{"compound": "Ni5FeMn4", "space_group": "P4/mmm", "method": "DFT (PBEsol)", "remark": "without LO-TO splitting", "maximum zone-center phonon frequency (no LO-TO splitting) [cm-1]": 273}
{"compound": "RuCaBa2O6", "space_group": "Fm-3m", "method": "DFT (PBEsol)", "remark": "not the ground state; without LO-TO splitting", "maximum zone-center phonon frequency (no LO-TO splitting) [cm-1]": 759}
{"compound": "Al2CuCo3", "space_group": "P3m1", "method": "EAM (force field)", "remark": "doubtful: it relaxed to a cell whose proportions differ from the given one's by over 8%; without LO-TO splitting", "maximum zone-center phonon frequency (no LO-TO splitting) [cm-1]": 306}
{"compound": "Nb2TiCN2", "space_group": "I4/mmm", "method": "DFT (PBEsol)", "remark": "without LO-TO splitting", "maximum zone-center phonon frequency (no LO-TO splitting) [cm-1]": 726}
{"compound": "SnAg2Te3", "space_group": "Cmc21", "method": "PET-OMat-S (machine-learned potential)", "remark": "without LO-TO splitting", "maximum zone-center phonon frequency (no LO-TO splitting) [cm-1]": 176}
{"compound": "Al2Fe3Ge", "space_group": "P63/mmc", "method": "SevenNet-0 (machine-learned potential)", "remark": "without LO-TO splitting", "maximum zone-center phonon frequency (no LO-TO splitting) [cm-1]": 344}
{"compound": "MnInF3", "space_group": "Ama2", "method": "DFT (PBEsol)", "remark": "not the ground state; doubtful: it relaxed to a cell whose proportions differ from the given one's by over 8%; without LO-TO splitting", "maximum zone-center phonon frequency (no LO-TO splitting) [cm-1]": 430}
{"compound": "GaAuSe2", "space_group": "I-42m", "method": "PET-OMAD-S (machine-learned potential)", "remark": "without LO-TO splitting", "maximum zone-center phonon frequency (no LO-TO splitting) [cm-1]": 250}
{"compound": "PtMg2Sr", "space_group": "R3m", "method": "DFT (PBEsol)", "remark": "without LO-TO splitting", "maximum zone-center phonon frequency (no LO-TO splitting) [cm-1]": 314}
{"compound": "InAg2Au", "space_group": "I4/mmm", "method": "DFT (PBEsol)", "remark": "without LO-TO splitting", "maximum zone-center phonon frequency (no LO-TO splitting) [cm-1]": 153}
{"compound": "Al4RhIr2Ti", "space_group": "R-3m", "method": "PET-OMat-S (machine-learned potential)", "remark": "not the ground state; without LO-TO splitting", "maximum zone-center phonon frequency (no LO-TO splitting) [cm-1]": 357}
{"compound": "Ni2PtF8", "space_group": "C2/m", "method": "DFT (PBEsol)", "remark": "not the ground state; without LO-TO splitting", "maximum zone-center phonon frequency (no LO-TO splitting) [cm-1]": 569}
{"compound": "Pb4MgS4Se", "space_group": "Imm2", "method": "DFT (PBEsol)", "remark": "without LO-TO splitting", "maximum zone-center phonon frequency (no LO-TO splitting) [cm-1]": 265}
{"compound": "Ni3AsS", "space_group": "Pmc21", "method": "PET-OMat-S (machine-learned potential)", "remark": "without LO-TO splitting", "maximum zone-center phonon frequency (no LO-TO splitting) [cm-1]": 394}
{"compound": "BiPdAs", "space_group": "P213", "method": "PET-MAD-S 1.6 (machine-learned potential)", "remark": "without LO-TO splitting", "maximum zone-center phonon frequency (no LO-TO splitting) [cm-1]": 193}
{"compound": "SrH2PbO2Br2", "space_group": "Cm", "method": "DFT (PBEsol)", "remark": "without LO-TO splitting", "maximum zone-center phonon frequency (no LO-TO splitting) [cm-1]": 3605}
{"compound": "Sn2ZnO3", "space_group": "Pmn21", "method": "rVV10", "remark": "without LO-TO splitting", "maximum zone-center phonon frequency (no LO-TO splitting) [cm-1]": 568}
{"compound": "Sn2ZnBeAs4", "space_group": "I-42m", "method": "DFT (PBEsol)", "remark": "without LO-TO splitting", "maximum zone-center phonon frequency (no LO-TO splitting) [cm-1]": 500}
{"compound": "Cd6S5Te", "space_group": "C2", "method": "DFT (PBEsol)", "remark": "without LO-TO splitting", "maximum zone-center phonon frequency (no LO-TO splitting) [cm-1]": 286}
{"compound": "Cu4AgCo", "space_group": "P4mm", "method": "PET-OMat-S (machine-learned potential)", "remark": "without LO-TO splitting", "maximum zone-center phonon frequency (no LO-TO splitting) [cm-1]": 248}
{"compound": "Sc2YTe4", "space_group": "C2/m", "method": "DFT (PBEsol)", "remark": "without LO-TO splitting", "maximum zone-center phonon frequency (no LO-TO splitting) [cm-1]": 254}
{"compound": "YSc2N3", "space_group": "Pmmn", "method": "DFT (PBEsol)", "remark": "without LO-TO splitting", "maximum zone-center phonon frequency (no LO-TO splitting) [cm-1]": 617}
{"compound": "Nb2Ti2CN3", "space_group": "P4mm", "method": "DFT (PBEsol)", "remark": "without LO-TO splitting", "maximum zone-center phonon frequency (no LO-TO splitting) [cm-1]": 632}
{"compound": "Cu4Pt2Co", "space_group": "Immm", "method": "EAM (force field)", "remark": "without LO-TO splitting", "maximum zone-center phonon frequency (no LO-TO splitting) [cm-1]": 276}